DFT results

1. SnZrGe2O8 [P-42m]: GGA-PBEsol ΔE_f -1.96 eV/atom
2. Mg₃N₂ (magnesium nitride) [R3̄c, No. 167]: LDA (remark: doubtful: it includes the strain energy of another functional's geometry) ΔE_f -0.99 eV/atom [measured: Mg3N2 (Ia-3): formation enthalpy = -115.2 kcal/mol, or -0.9991 eV/atom (298 K)]
3. BaSrLaRuO₆ [F4̄3m, No. 216]: r²SCAN+rVV10 (remark: not the ground state) ΔE_f -2.65 eV/atom
4. silver gold bromide AgAuBr₄ [C2/m, No. 12]: rev-vdW-DF2 ΔE_f -0.40 eV/atom
5. Fe-Pd-Ag compound FePd₂Ag [P4/mmm, No. 123]: RPA@PBEsol (remark: doubtful: it includes the strain energy of another functional's geometry) ΔE_f -0.13 eV/atom
6. Ba₂AsVN₄ [P4mm, No. 99]: r²SCAN (remark: doubtful: it includes the strain energy of another functional's geometry) ΔE_f -0.69 eV/atom
7. CoTi2Cu2 [P-3m1]: MACE-MPA-0 (machine-learned potential) ΔE_f 0.00 eV/atom
8. PbAs₂O₆ [P3̄1m, No. 162]: HSE ΔE_f -1.33 eV/atom
9. PdNiSn [P-62m]: r²SCAN ΔE_f -0.25 eV/atom
10. Sc-Ni-Cd compound Sc₃Ni₂Cd [P4/mmm, No. 123]: LAK (remark: doubtful: it includes the strain energy of another functional's geometry) ΔE_f -0.33 eV/atom
11. Cu₄HF₃ [Pm3̄m, No. 221]: RPA@r²SCAN ΔE_f -0.56 eV/atom
12. tin zirconium sulfide Sn₂ZrS₆, free-standing 2D crystal: r²SCAN ΔE_f -0.90 eV/atom
13. silver cadmium aluminum selenide AgCd₂AlSe₄ [P1, No. 1], P1-ordered, unlike-pair fraction 58%: HSE ΔE_f -0.72 eV/atom
14. CsBrF₂ [P6₃/mmc, No. 194]: HSE ΔE_f -1.84 eV/atom
15. Rh-In compound RhIn₂ [I4/mcm, No. 140]: r²SCAN+rVV10 (remark: doubtful: it includes the strain energy of another functional's geometry) ΔE_f -0.41 eV/atom
16. Sr₂AuO₂I [R3̄m, No. 166]: MACE-MPA-0 (machine-learned potential) ΔE_f -2.00 eV/atom